Simulation summary

Compound  System  Theory  Remark  Quadrupole coupling C_Q of ⁶⁷Zn [MHz]
a-In-Zn-O (cation ratio In:Zn = 1:5)  Zn atom (bonded to 4 O; 3.09 Å from the defect) at interstitial H (charge +1; as a hydroxyl; nearest metals Zn at 2.2 Å, Zn at 2.3 Å, Zn at 2.5 Å, Zn at 2.8 Å and Zn at 2.9 Å)  LAK on r2SCAN geometries  such values missed their lab check; a learned potential made the glass  23.0
a-In-Zn-O (cation ratio In:Zn = 1:2)  Zn atom (bonded to 4 O; 3.31 Å from the defect) at an O vacancy holding one H (charge +1; as H on metal; the missing O was bonded to 1 In and 3 Zn; nearest metals Zn at 1.9 Å, Zn at 1.9 Å, In at 2.4 Å, Zn at 2.8 Å and In at 3.0 Å)  LAK on r2SCAN geometries  such values missed their lab check; a learned potential made the glass; includes a lasting rearrangement of the glass  24.0